Calculated properties

According to PET-OMat-S (machine-learned potential), La2ZnPdO6 (R-3) has a Voigt–Reuss–Hill shear modulus of 50.47 GPa, an isotropic Young's modulus in the Voigt–Reuss–Hill (VRH) scheme of 135.7 GPa, a c11 of 225.0 GPa, a c12 of 132.8 GPa, a c13 of 97.59 GPa and a c33 of 205.9 GPa.

According to GGA-PBEsol, ordered CdSe0.5S0.25Te0.25 (No. 65) has a ΔHf of -0.42 eV per atom.

At the GW (G0W0@r²SCAN) level, intermetallic MgTiRhIn (No. 216) shows a calculated band gap of 0.88 eV.

At the rVV10 level, ZrMoSeTe3 (P3m1) shows a mean density of states in a window of roughly ±0.2 eV centred on EF of 0.327 states/eV per atom, a Voigt–Reuss–Hill shear modulus of 16.28 GPa, an isotropic Young's modulus in the Voigt–Reuss–Hill (VRH) scheme of 42.56 GPa, a c11 of 91.43 GPa, a c12 of 38.05 GPa and a c13 of 15.10 GPa.